Calculated properties

| Crystal | System | Theory | Remark | Result |
|---|---|---|---|---|
| surface step MoI4* + H* → MoI3* + HI* on Si-terminated tetragonal MoSi2(112) with 7.3 H per nm² already adsorbed | 1.24 nm² of surface per periodic cell | harmonic transition-state theory on RPBE//rev-vdW-DF2 | the surface itself rearranges; the layer rearranges into a higher form than its reference, and a lower one may exist; it may split as it lands; only an estimate, as no saddle converged; may be too fast, as any rise to the separated fragments isn't counted | log10 of the site-normalized forward rate constant in s⁻¹ at unit coverages, 200 °C -7.0; log10 of the site-normalized forward rate constant in s⁻¹ at unit coverages, 300 °C -3.5; log10 of the site-normalized forward rate constant in s⁻¹ at unit coverages, 400 °C -1.1 |
| amorphous Ga-Zn-O with Ga:Zn = 2:1 | O atom (bonded to 1 Ga and 2 Zn at 1.81 to 1.94 Å), no defects, quench #4 | r²SCAN with semicore states | such values missed their lab check; a learned potential made the glass | ¹⁷O quadrupolar coupling constant C_Q 5.21 MHz |
| glassy Nb2O5 | one triplet O2 molecule, at one cell's bottleneck, in a ring of 8 Nb and 8 O atoms, centred 1.94 Å from the nearest atom of the undisturbed glass, closest contact O to O 2.37 Å | r²SCAN on r²SCAN+rVV10 geometries | not checked against measurements; a learned potential made the glass; bonds of the glass change; the search can miss sites where the gas takes an electron or reacts; a lower path may be missing | energy barrier for permeation from the gas phase to the highest saddle point on the most favourable path through the glass 2.17 eV |
| Al substituting for Mo at the coincidence interface of tetragonal MoSi2(110) with O-terminated α-quartz SiO2(0001) | one solute atom per 1.59 nm², matched at 9:7 surface cells, rotated by 19°, SiO2 strained by 4.4% and 4% | RPBE | not checked against measurements; an idealized interface, with no sites tried inside the SiO2; the partner has distorted | E_seg,min (from a substitutional site in bulk MoSi2, negative if bound) -4.30 eV |
| first intermediate in the aqueous cleavage of the Si-C bond of SiF3-CH2CH2SiH3 (a cluster model of SiC or SiCO) by HF2⁻ | 3 further explicit waters, etchant at 1 mol/L, associative path; at this point: adduct | ωB97M-V/SMD//B3LYP-D4 | - | Wiberg index of the scissile Si–C bond to the leaving group 0.75; q_IAO(central Si) 1.96 e; leaving-carbon IAO charge -0.74 e |
| amorphous InGaZnO4 surface with 6.9 OH groups per nm² | band of the Si-O stretch of OH bonded to Ga and Si (one mode per cell) at the reacting site after the step O-SiH2(NHtBu)* + H2O → O-SiH2(OH)* + tBuNH2 (earlier: SiH2(NHtBu)2 binds at O-H and loses NHtBu as tBuNH2), cell covering 1.2 square nanometres | DFT (PBEsol) | not checked against measurements; one small patch, and a learned potential made the glass; the product may have lower forms; rough, from few k-points | sum of the two in-plane components of the infrared intensity per cell 43 km/mol |
| Sb at the (10-11)[1-210] symmetric tilt grain boundary in hcp Ru | one solute atom per 0.66 nm² | DFT (PBEsol) | only its sign in r2SCAN was checked against measurements | free-surface minus interface segregation energy per solute atom (Rice-Wang, negative = embrittling), with the solute at its as-cleaved surface site -2.69 eV |
| Ru substituting for Cu at the Σ5 (310)[001] symmetric tilt grain boundary in fcc Cu | one Ru atom per 0.20 nm² of boundary, pulled along its normal at 0 K with the lateral lattice held, 40-site bicrystal 3.6 Å across at its narrowest with boundaries 12 Å apart, strain counted from the clean bicrystal's length, tension positive | DFT (PBEsol) | - | normal stress at 16.5% strain 21.1 GPa; normal stress at 17.25% strain 21.5 GPa |
| amorphous In-Ga-O with In:Ga = 3:1 | In atom (neighbours O at 2.05, 2.13, 2.21 and 2.33 Å; H at 1.79 Å; nearest metal In at 3.14 Å; 1.79 Å from the defect) at interstitial H (charge -1; as H on metal; nearest metals In at 1.8 Å, Ga at 2.1 Å, In at 2.7 Å, In at 2.9 Å and In at 3.3 Å) | r²SCAN ΔSCF | not checked against measurements; a learned potential made the glass; usually not the lowest form at this charge; without the cell's charged background, about 0.2 eV higher per unit of positive charge | In 3d core-level shift (CLS) from the mean In binding energy in the pristine film -0.21 eV |
| zinc oxide (ZnO) | nearest-neighbor Vac_O–S_O pair, charge 0, Cs symmetry, atom: the defect's S, with 4 Zn as neighbours | DFT (r2SCAN) | - | Einstein wavenumber ν̃_E in the stiffest direction with the remaining atoms held fixed 332 cm-1; Einstein wavenumber along the intermediate principal axis (all other atoms fixed) 328 cm-1; Einstein wavenumber along the softest principal axis (all other atoms fixed) 323 cm-1 |
| near-interfacial V_O center in the SiO2 (amorphous)/β-Ga2O3(-201) stack | site with 3 Ga nearest neighbours, 3.7 Å into β-Ga2O3 from interface 1 | hybrid DFT (HSE06) | one site in one model; shallow levels aren't counted; a nearby site is lower; a lower state of another sort isn't counted | stable charge with the Fermi level at the VBM of β-Ga2O3 2 e; favored defect charge state with the Fermi level at EC of β-Ga2O3 0.00 e |
| diamond(100)-(2×1) surface with H on both atoms of every dimer, one each, following adsorption of 1.0 HCl per nm² | simulation cell with a 1.01 nm² cross-section parallel to the surface | HSE06//r²SCAN+rVV10 | a rebuilt layer, which a real surface needn't reach; r2SCAN+rVV10 missed its lab check on level shifts | HOMO level of the slab's upper half relative to vacuum -5.25 eV; CBM of the slab's upper half vs. vacuum -0.62 eV |